We ran BEEF-vdW on the (112̄0) face of MnCuGa in P6̄m2, #187 (thickness t = 4.1 Å) and found that its net moment is 1.13 μB per atom.

We ran GGA-PBEsol on the (101̄0) face of CoPdSn₂ in P3̄m1, #164 (thickness t = 3.4 Å) and found that its net moment is 0.28 μB per atom.

When the (100) face of TiNi₃Al₄ in I4/mmm, #139 (thickness t = 5.8 Å) is calculated with HSE06, the net moment is 0.30 μB per atom.

We ran HSE06 on the (110) surface of RuCo2Al in Fm-3m (8.2 Å film) and found that its net moment is 1.29 μB per atom.

We ran GGA-PBEsol on the (112̄0) face of EuAuAs in P6₃/mmc, #194 (thickness t = 6.6 Å) and found that its net moment is 2.30 μB per atom.

When Pd₃Ni₄ in R3m, #160 is calculated with GGA-PBEsol, the net moment is 0.54 μB per atom.

We ran GGA-PBEsol on the (001) face of CrRh₂ in I4₁/amd, #141 (thickness t = 22.6 Å) and found that its net moment is 0.50 μB per atom.

When the (100) face of EuFeO₃ in Pnma, #62 (thickness t = 10.7 Å) is calculated with HISS (remark: not the ground state; doubtful: the result may owe much to the strain of another method's geometry), the net moment is 2.00 μB per atom.

We ran GGA-PBEsol on GdCu₂Ge₂ in I4/mmm, #139 and found that its net moment is 1.39 μB per atom.

When MnPt₃O₈ in R3̄m, #166 is calculated with PBEsol+SOC (remark: not the ground state), the net moment is 0.25 μB per atom.

When TbRu₂P₂ in I4/mmm, #139 is calculated with GGA-PBEsol, the net moment is 1.18 μB per atom.

We ran r2SCAN+rVV10 on the (111) face of Mn₂Rh₆B in Fm3̄m, #225 (thickness t = 4.5 Å) and found that its net moment is 1.14 μB per atom.

When MnC₂O₆ in R3̄, #148 is calculated with HSE06, the net moment is 0.33 μB per atom.

When trirutile nickel tantalate is calculated with EV93, the net moment is 0.22 μB per atom.

When the (100) surface of CoPt3 in I4/mmm (5.7 Å film) is calculated with WC, the net moment is 0.74 μB per atom.

We ran GGA-PBEsol on a (100)-oriented film of BaTiNiAs₂ (approximately 12 Å thick, with Zr on the outermost Ti sites) and found that its net moment is 0.05 μB per atom.

When the (110) face of Co₄PdNi in Amm2, #38 (thickness t = 6.4 Å) is calculated with HSE06 (remark: doubtful: the cells may be in different spin or electronic states, so their differences needn't come from the stated change), the net moment is 1.55 μB per atom.

When KNaEuNbO₅ in P4/nmm, #129 is calculated with GAM, the net moment is 0.67 μB per atom.

When the (010) face of Ba₂RuO₂Se₂ in C2/m, #12 (thickness t = 6.0 Å) is calculated with GGA-PBEsol, the net moment is 0.19 μB per atom.

When a (0001)-oriented film of Fe₇Ni₂ (~7 Å slab cut parallel to the {111} planes of the cubic parent structure) is calculated with optPBE-vdW, the net moment is 2.20 μB per atom.

When the (010) face of Cr₅Fe₃ in Cmmm, #65 (thickness t = 5.9 Å) is calculated with r2SCAN+rVV10 (remark: doubtful), the net moment is 1.21 μB per atom.

We ran r²SCAN on the (100) face of HfMn₂P₂ in I4/mmm, #139 (thickness t = 5.7 Å) and found that its net moment is 1.28 μB per atom.

We ran HSE06 on Pt2NiAg in R-3m and found that its net moment is 0.41 μB per atom.

When CrCoGe in Cmcm, #63 is calculated with GGA-PBEsol, the net moment is 0.74 μB per atom.

We ran r²SCAN on FeRh₂Pt in I4̄m2, #119 and found that its net moment is 1.07 μB per atom.

When the (110) face of Fe₄PtNi in Pmmm, #47 (thickness t = 8.3 Å) is calculated with LDA, the net moment is 2.00 μB per atom.

When the (101) face of Co₄Pt₅Cu in P4/mmm, #123 (thickness t = 10.6 Å) is calculated with HSE06, the net moment is 1.06 μB per atom.

When FeCo₂ in C2/m, #12 is calculated with HSE06, the net moment is 2.28 μB per atom.

When BaOsCoO₆ in P312, #149 is calculated with HSE12, the net moment is 0.11 μB per atom.

When the (101̄0) face of W₂Fe₃Si in P6₃/mmc, #194 (thickness t = 12.2 Å) is calculated with r²SCAN, the net moment is 1.26 μB per atom.

We ran r²SCAN on EuI₂ (europium diiodide) in P2₁/c, #14 and found that its net moment is 2.33 μB per atom.

When the (100) surface of Cs2MoOCl5 in I4mm (14.3 Å film) is calculated with r2SCAN+D3(BJ), the net moment is 0.11 μB per atom.